| compound | symmetry | theory | calculated largest E_g near the Fermi energy [eV] | calculated gap between the highest occupied and lowest unoccupied levels [eV] |
|---|---|---|---|---|
| In2AlPAs2 | P3m1 | HSE06 | 1.172 | 1.172 |